fluorinated α-Al2O3(0001), with 15.3 bridging F per nm², then modified (O replaced by 2 F: 0.7 per nm²), recoil ejection of O from the surface, O knocked outward at 0° to the surface normal, starting 4.54 Å below the highest atom, 3 O-Al bonds to the substrate, 1.37 nm² supercell at 0 K
functional: r²SCAN molecular dynamics
remark: not checked against measurements
estimated kinetic energy remaining in the outward motion of O once free of the surface, given a recoil of 25.16 eV: 1.35 eV
estimated kinetic energy remaining in the outward motion of O once free of the surface, given a recoil of 25.95 eV: 2.25 eV
estimated kinetic energy remaining in the outward motion of O once free of the surface, given a recoil of 29.35 eV: 5.39 eV
estimated kinetic energy remaining in the outward motion of O once free of the surface, given a recoil of 35.56 eV: 11.92 eV